Computed values

r²SCAN+rVV10 gives the band of the O-H stretch of hydrogen-bonded OH bonded to Si (one mode per cell) at the reacting site after the step O-Hf(C5H5)(NMe2)(OH)* + H2O → O-Hf(C5H5)(OH)2* + HNMe2 (earlier: HfCp(NMe2)3 binds at O-H and loses NMe2 as HNMe2, then H2O replaces the grafted group's NMe2 with OH, releasing HNMe2) on low-cristobalite SiO₂(101) (single-silanol coverage: 4.9 nm⁻²) (1.6 nm² cell) (remark: such values missed their lab check in r2SCAN+rVV10; the product may have lower forms; rough for a hydrogen-bonded group) an anharmonic vibrational frequency in the Morse approximation of 3116 cm-1.